Calculated properties

Formula & Space group & System & Functional & Remark & Result & observed \\
\hline
YCu2As2Te2O4 & I4/mmm & - & r2SCAN+D3(BJ) & - & density of electronic states g(E) within roughly 0.4 eV on either side of the Fermi level 0.181 states/eV per atom & - \\
ordered TiTa0.5Nb0.5Co2Al2 & Cm & -3% biaxial strain in the (001) plane & mBEEF & - & density of electronic states g(E) within roughly 0.4 eV on either side of the Fermi level 0.552 states/eV per atom & - \\
LiScPdGe (lithium scandium palladium germanide) & P-43m & -1% biaxial strain in the (111) plane & EV93 & doubtful: the cells may differ in a second way, such as a distortion that only some of them made, so their differences needn't come from the stated change & density of electronic states g(E) within roughly 0.4 eV on either side of the Fermi level 0.460 states/eV per atom & - \\
MnFe6Ge6 (manganese iron germanide) & P6/mmm & +2% uniaxial strain along [11-20], other dimensions held & DFT (r2SCAN) & - & density of electronic states g(E) within roughly 0.4 eV on either side of the Fermi level 0.456 states/eV per atom; DOS spin polarization near E_F -19.91 %; max. atomic spin moment m_s 3.964 μ_B; E_strain 3.995 meV per atom; σ_uniaxial (tensile > 0) 4.683 GPa & - \\
Hf4GaS8 & F-43m & - & DFT (r2SCAN) & - & density of electronic states g(E) within roughly 0.4 eV on either side of the Fermi level 0.389 states/eV per atom; G_Hill 26.01 GPa; isotropic Young's modulus in the Voigt–Reuss–Hill (VRH) scheme 66.33 GPa; single-crystal elastic constant C11 82.58 GPa; single-crystal elastic constant C12 32.50 GPa; single-crystal elastic constant C44 26.67 GPa & - \\
Ni-Ag compound Ni7Ag4 & C2/m & on the lattice of Pt7Ag4 & DFT (r2SCAN) & - & density of electronic states g(E) within roughly 0.4 eV on either side of the Fermi level 1.039 states/eV per atom; DOS spin polarization near E_F -68.47 %; max. atomic spin moment m_s 0.746 μ_B & - \\
ordered Ga2Si0.75Ge0.25O & C2 & +3% biaxial strain in the (100) plane, other dimensions held & DFT-PBEsol & - & density of electronic states g(E) within roughly 0.4 eV on either side of the Fermi level 0.120 states/eV per atom; E_strain 18.05 meV per atom; average in-plane stress (tensile positive) 5.574 GPa & - \\
Ti-Co-Ni-Al compound Ti2Co5NiAl4 & I4/mmm & +1.5% uniaxial strain along [001] & DFT (r2SCAN) & - & density of electronic states g(E) within roughly 0.4 eV on either side of the Fermi level 0.692 states/eV per atom; E_strain 1.472 meV per atom; σ_uniaxial (tensile > 0) 1.817 GPa & - \\
Pt-Ni compound Pt7Ni3 & C2/m & no spin & BEEF-vdW & - & density of electronic states g(E) within roughly 0.4 eV on either side of the Fermi level 1.768 states/eV per atom & - \\
ZrRuSi (zirconium ruthenium silicide) & Pnma & - & hybrid DFT (HSE06) & - & density of electronic states g(E) within roughly 0.4 eV on either side of the Fermi level 0.252 states/eV per atom & - \\
Sr3NiBi2O9 (strontium nickel bismuth oxide) & P-3m1 & - & r2SCAN-L & - & density of electronic states g(E) within roughly 0.4 eV on either side of the Fermi level 0.116 states/eV per atom & - \\
Sn3Bi2Se6 (tin bismuth selenide) & P-31m & - & LAK & doubtful: the cell's symmetry or starting geometry may have kept it from a lower structure & density of electronic states g(E) within roughly 0.4 eV on either side of the Fermi level 0.086 states/eV per atom & - \\
Pd-Cu-Ag-Sn compound Pd4CuAgSn2 & P4/nmm & at 8 GPa & DFT (r2SCAN) & - & density of electronic states g(E) within roughly 0.4 eV on either side of the Fermi level 0.362 states/eV per atom & - \\
TiMoVO6 & P-31c & - & DFT-PBEsol & - & density of electronic states g(E) within roughly 0.4 eV on either side of the Fermi level 0.497 states/eV per atom; DOS spin polarization near E_F 41.49 %; max. atomic spin moment m_s 1.368 μ_B & - \\
NpSn3 & Pm-3m & - & DFT (r2SCAN) & - & density of electronic states g(E) within roughly 0.4 eV on either side of the Fermi level 0.815 states/eV per atom; max. atomic spin moment m_s 3.964 μ_B & ordered moment 0.29 μB (AuCu3 type, for Np, from Mössbauer effect, not neutrons) \\
MgSn3 & P4/mmm & - & r2SCAN+SOC & - & density of electronic states g(E) within roughly 0.4 eV on either side of the Fermi level 0.448 states/eV per atom & - \\
Sr4In2Zn6Sn3Ge5 & Fmm2 & - & r2SCAN+SOC & doubtful & density of electronic states g(E) within roughly 0.4 eV on either side of the Fermi level 0.175 states/eV per atom & - \\
Mo-Au compound MoAu5 & P2/m & +0.8% biaxial strain in the (001) plane & DFT-PBEsol & - & density of electronic states g(E) within roughly 0.4 eV on either side of the Fermi level 0.783 states/eV per atom; max. atomic spin moment m_s 1.328 μ_B; E_strain 0.400 meV per atom; average in-plane stress (tensile positive) 0.636 GPa & - \\
IrCoSi4 (iridium cobalt silicide) & R-3m & - & DFT-PBEsol & - & density of electronic states g(E) within roughly 0.4 eV on either side of the Fermi level 0.346 states/eV per atom & - \\
Ti8CdCu3 & C2/m & -1.2% uniaxial strain along [001] & DFT (r2SCAN) & - & density of electronic states g(E) within roughly 0.4 eV on either side of the Fermi level 0.771 states/eV per atom; E_strain 0.674 meV per atom; σ_uniaxial (tensile > 0) -1.004 GPa & - \\
MoSi2 & Pnma & - & MS0 & - & density of electronic states g(E) within roughly 0.4 eV on either side of the Fermi level 0.092 states/eV per atom & - \\
Ir-Co-Ni compound Ir12Co2Ni & I4/m & - & PBEsol+SOC & - & density of electronic states g(E) within roughly 0.4 eV on either side of the Fermi level 1.129 states/eV per atom; max. atomic spin moment m_s 1.092 μ_B; maximum absolute local orbital moment 0.043 μ_B & - \\
Pd-Sn compound Pd8Sn3 & C2/m & +3% uniaxial strain along [100] & WC & doubtful: the average over energy may be far from the value at the Fermi level itself, and can even change the other way & density of electronic states g(E) within roughly 0.4 eV on either side of the Fermi level 0.459 states/eV per atom & - \\
W2Mo2CrN5 (tungsten molybdenum chromium nitride) & P3m1 & at 15 GPa & MGGAC & - & density of electronic states g(E) within roughly 0.4 eV on either side of the Fermi level 0.647 states/eV per atom & - \\